DFT results

crystal  symmetry  case  functional  lowest optical phonon frequency at Γ (imaginary shown as negative) [cm⁻¹]
rhombohedral CdHg4S5  R3m  -  PET-MAD-S 1.6 (machine-learned potential)  16.69
LiNbO2  P63/mmc  +1% biaxial strain in the (0001) plane, other dimensions held  WC  63.68
YCl  P-3m1  -  rVV10  36.46
rhombohedral GeHfMg2O6  R3  -  SevenNet-l3i5 (machine-learned potential)  145.1